When La2Pd6B [R-3m] is calculated with SevenNet-0 (machine-learned potential) (remark: doubtful: it relaxed to a cell whose proportions differ from the given one's by over 8%), the Hill shear modulus is 23.58 GPa, the E_Hill is 66.82 GPa, the elastic tensor component C11 is 177.6 GPa, the elastic tensor component C12 is 112.2 GPa, the elastic tensor component C44 is 18.91 GPa and the Poisson's ratio (Hill) is 0.417.